DFT results

Hf$_{2}$Ta$_{5}$MoC$_{6}$ (hafnium tantalum molybdenum carbide) (P1, No. 1), neutral Ta vacancy defect (Vac$_\text{Ta}$) (site 4 of 5), 28 atoms/cell / r2SCAN+SOC / near-Fermi-level density of states (DOS, window half-width ≈ 0.4 eV) 0.307 states/eV per atom
TaWS$_{2}$Se$_{2}$ (Pm, No. 6) / MS1 / near-Fermi-level density of states (DOS, window half-width ≈ 0.4 eV) 0.367 states/eV per atom
Ta$_{2}$Mo$_{4}$C$_{5}$ (tantalum molybdenum carbide) (P1, No. 1) / r2SCAN / near-Fermi-level density of states (DOS, window half-width ≈ 0.4 eV) 0.425 states/eV per atom / enthalpy of mixing ΔH$_{mix}$ from the C2/m end members Mo$_{6}$C$_{5}$ and Ta$_{6}$C$_{5}$ -14.27 meV atom⁻¹
As$_{3}$Se$_{2}$ (R-3m, No. 166), neutral As vacancy defect (Vac$_\text{As}$) (3-fold site), 35 atoms/cell / r2SCAN+D3(BJ)-ATM / near-Fermi-level density of states (DOS, window half-width ≈ 0.4 eV) 0.354 states/eV per atom
Cu4CrSe4 (I-42m) / MGGAC / near-Fermi-level density of states (DOS, window half-width ≈ 0.4 eV) 0.399 states/eV per atom / spin polarization P close to the Fermi level 68.80 % / maximum site-projected spin moment 3.001 Bohr magnetons
Nb$_{2}$RuAl$_{3}$ intermetallic (P6$_{3}$/mmc, No. 194) / r2SCAN (remark: doubtful: the average over energy may be far from the value at the Fermi level itself, and can even change the other way) / near-Fermi-level density of states (DOS, window half-width ≈ 0.4 eV) 0.625 states/eV per atom
Ti$_{2}$Pd$_{2}$InGa intermetallic (P-6m2, No. 187) / MS1 / near-Fermi-level density of states (DOS, window half-width ≈ 0.4 eV) 0.665 states/eV per atom
AgIn$_{6}$Au$_{5}$Sn$_{3}$ intermetallic (P1, No. 1), neutral Au on the In site (Au$_\text{In}$) (site 5 of 6), 30 atoms/cell / PBEsol / near-Fermi-level density of states (DOS, window half-width ≈ 0.4 eV) 0.350 states/eV per atom
Mo$_{2}$Zn$_{9}$Al$_{3}$ intermetallic (P-3m1, No. 164), neutral Al on the Mo site (Al$_\text{Mo}$), 42 atoms/cell / vdW-DF-cx / near-Fermi-level density of states (DOS, window half-width ≈ 0.4 eV) 0.255 states/eV per atom
Sc$_{4}$SbS$_{3}$ (P6$_{3}$/mmc, No. 194) / OFR2 / near-Fermi-level density of states (DOS, window half-width ≈ 0.4 eV) 0.486 states/eV per atom
Ag$_{6}$TeO$_{8}$ (R-3, No. 148) / HSEsol / near-Fermi-level density of states (DOS, window half-width ≈ 0.4 eV) 0.299 states/eV per atom
Cr$_{2}$NiB$_{2}$ (chromium nickel boride) (P4/mbm, No. 127) / HSE06 / near-Fermi-level density of states (DOS, window half-width ≈ 0.4 eV) 0.472 states/eV per atom